Calculated properties

Calculations on the reaction RuCp2* → Ru(cyclo[CCHCHCHCH])(Cp)* + H* on Ru(0001) precovered with 10.1 H per nm² (slab area 1.59 × 10⁻¹⁴ cm² per cell) with optB88-vdW//rev-vdW-DF2 (remark: the same calculation in rev-vdW-DF2 missed its lab check on clean surfaces' barriers; the search may have missed a lower arrangement of the layer) yield an activation energy from the adsorbed reactant of 0.20 eV and a coverage-induced shift of the transition-state energy from its clean-surface value, both relative to the gas phase of 0.09 eV. Calculations on the reaction CH3C(O)2CHC(CH3)O* → acac* + O* on Rh(111) (acac: acetylacetonate) with RPBE//rev-vdW-DF2 yield an activation energy from the adsorbed reactant of 0.32 eV. Calculations on the surface reaction cyclo[C(C)CCHCHCH](a) → CCHCHCHCC(a) on the Ir(211) facet with r2SCAN+rVV10//rev-vdW-DF2 (remark: the same calculation in rev-vdW-DF2 missed its lab check) yield an activation energy from the adsorbed reactant of 1.24 eV. Calculations on the reaction MoO2(acac)2* → MoO2(acac)* + acac* on Mo(321) (acac: acetylacetonate) with rev-vdW-DF2 (remark: this method missed its lab check; the barrier may be far too high, as the path may not begin at the reactant's lowest pose; the saddle is mainly another motion than the bond's breaking) yield an activation energy from the adsorbed reactant of 1.29 eV and an E_a,app (from the gas-phase reactant) of -5.43 eV. With RPBE//rev-vdW-DF2, we obtain for the reaction H2O* → OH* + H* on Ni/Si-terminated NiSi(010) (axes b < a < c) an activation energy from the adsorbed reactant of 0.19 eV and an E_a,app (from the gas-phase reactant) of 0.05 eV. Calculations on *CHOH → *HCO + *H on TaSi2(10-12) (Si-terminated) with r2SCAN+rVV10//rev-vdW-DF2 (remark: the same calculation in rev-vdW-DF2 missed its lab check; the surface itself rearranges) yield an activation energy from the adsorbed reactant of 0.55 eV. Calculations on the dissociation of SiI3N(C(CH3)(NCH3))(CH3)* into Me-amd* and SiI3* on Si-terminated CoSi2(111) (Me-amd: N,N'-dimethylacetamidinate) with RPBE//rev-vdW-DF2 (remark: a lower, chelated state may have been missed; only an estimate, as no saddle converged; the reactant is unbound in this method, so this means little) yield an activation energy from the adsorbed reactant of 1.12 eV. Calculations on *Al(CH3)2BrCl → *Al(CH3)2Cl + *Br on Al3Ta(110) (Al-terminated) with r2SCAN+rVV10//rev-vdW-DF2 (remark: the same calculation in rev-vdW-DF2 missed its lab check) yield an activation energy from the adsorbed reactant of 0.63 eV. With rev-vdW-DF2, we obtain for the reaction Al(C2H5)3* → Al(C2H5)2* + C2H5* on Al-terminated θ-CuAl2(001) precovered with 1.1 dmap per nm² (1.83 nm² cell, dmap: 1-dimethylamino-2-propoxide) (remark: this method missed its lab check on clean surfaces' barriers; it may split as it lands; the saddle has no imaginary mode on a rigid slab; the saddle is mainly another motion than the bond's breaking) an activation energy from the adsorbed reactant of 0.24 eV. Calculations on the reaction SiClCH3* → SiCH3* + Cl* on Si-terminated tetragonal MoSi2(112) with optB88-vdW//rev-vdW-DF2 (remark: the same calculation in rev-vdW-DF2 missed its lab check) yield an activation energy from the adsorbed reactant of 0.33 eV. With rev-vdW-DF2, we obtain for *SiBrI → *SiI + *Br on NbSi2(10-12) (Si-terminated) (remark: this method missed its lab check) an activation energy from the adsorbed reactant of 0.14 eV. Calculations on the reaction CH3N(CH)CH3* → CH3N(C)CH3* + H* on Cu(111) with RPBE//rev-vdW-DF2 yield an activation energy from the adsorbed reactant of 0.74 eV.